{"formula": "Si3Ti5", "sg": "P6_3/mcm", "case": "diffusion of interstitial vanadium", "xc": "DFT-r2SCAN", "local magnetic moment on V in the transition state [μ_B]": 1.90, "relaxation volume at the saddle point [Å3]": 14.9, "shortest V-Ti interatomic distance at the saddle point [Å]": 2.34, "shortest V-Si interatomic distance at the saddle point [Å]": 2.95}
{"formula": "NTi", "sg": "Fm-3m", "case": "vanadium substituting for Ti", "xc": "PBEsol on r²SCAN geometries", "local magnetic moment on V [μ_B]": 0}